DFT results

compound  space group  functional  formation energy per atom [eV per atom]
monoclinic Pa₂TeO₈  C2/m, No. 12  r2SCAN  -2.83
LaFe4B  P6/mmm  r2SCAN  -0.03
orthorhombic Rb₂AuBr  Cmcm, No. 63  r2SCAN+rVV10  -1.10
MnHf5N6  C2/m  r2SCAN  -1.71
SrThN2  P63/mmc  r2SCAN  -1.51
orthorhombic Ag₁₃Zn₃  Amm2, No. 38  r2SCAN  -0.01
hexagonal CaPt₂Cu₃  P6/mmm, No. 191  r2SCAN  -0.44
orthorhombic RhIn₃  Pnma, No. 62  r2SCAN  -0.37